First-principles data

MgZrRuIr (space group F-43m), 99Ru Mössbauer spectrum
functional: r²SCAN
Ru isomer shift δ (vs. Ru metal): -0.32 mm/s
Ru Mössbauer quadrupole coupling constant e²qQ: 0.00 mm/s

tetragonal YZrZn (space group No. 129)
functional: r²SCAN
minimum zirconium–zinc bond distance d$_{min}$: 2.83 angstrom
minimum yttrium–zinc bond distance d$_{min}$: 2.89 angstrom

monoclinic Co$_2$Al$_9$ (space group No. 14)
functional: r²SCAN
cobalt 3d occupation number per atom: 8.1
occupied Co 3d band centre relative to E$_F$: -2.14 eV
aluminum 3p occupation number per atom: 2.1
occupied Al 3p band centre relative to E$_F$: -4.20 eV

C3H3O2Br (space group Cmc21)
functional: r2SCAN+SOC
spin splitting ΔE$_{VB}$: 5 meV
spin splitting of the conduction band: 2 meV

monoclinic Ba$_2$Sr$_3$Ga$_4$ (space group No. 14)
functional: r²SCAN
formation enthalpy: -0.42 eV/atom

tetragonal Y$_4$TaN$_5$ (space group No. 79)
functional: r²SCAN
yttrium 4d occupation number per atom: 1.6
occupied Y 4d band centre relative to E$_F$: -3.95 eV
tantalum 5d occupation number per atom: 2.9
occupied Ta 5d band centre relative to E$_F$: -4.91 eV
nitrogen 2p occupation number per atom: 4.1
occupied N 2p band centre relative to E$_F$: -4.42 eV

rhombohedral dichromium triselenide
functional: r²SCAN
elastic stiffness constant C$_{15}$: -2.3 GPa

tetragonal MnPd$_4$PtP (space group No. 123)
functional: r²SCAN
optical reflectivity R at 450 nm: 54 %
optical reflectivity R at 550 nm: 59 %
optical reflectivity R at 633 nm: 60 %
optical reflectivity R at 650 nm: 59 %